[PBEsol+DMFT at 600 K with a fixed double counting, paramagnetic] Fe4ZnSi3 in Im-3m, no. 229, double counting: fixed, bands: pbesol, kelvin: 600: charge gap of the paramagnetic DMFT solution = 0.0 eV, DMFT mass renormalization = 1.48, linear specific-heat coefficient γ (DMFT, per f.u.) = 31.0 mJ/(mol K²), largest long-lived local moment along one axis in paramagnetic DMFT = 0.27 μB, largest equal-time local moment along one axis in DMFT = 1.61 μB
[r²SCAN] WNF in P4/nmm, no. 129: volume per atom = 14.3 Å³/atom
[r²SCAN] Li4Si3(BF4)4F12 in I-43m, no. 217: ρ = 2.13 g/cm3, E_hull (compound itself excluded from the hull) = 22 meV/atom, E_coh = 5.02 eV per atom
[r²SCAN] RbTiCdAs2 in Cmmm, no. 65: net magnetic moment μ = 0.00 μ_B/atom
[r²SCAN+rVV10] BiInNbTe5 in P1, no. 1: ΔHf = -0.40 eV per atom
[r²SCAN] Y3CuO5 in P21/m, no. 11: ΔHf = -3.24 eV per atom
[r²SCAN+U] LiBeTiF7 in Cm, no. 8: ρ = 2.46 g/cm3, E_hull (compound itself excluded from the hull) = 28 meV/atom
[r²SCAN+U] FeZrO4 in P21/c: ρ = 5.15 g/cm3, E_hull (compound itself excluded from the hull) = 192 meV/atom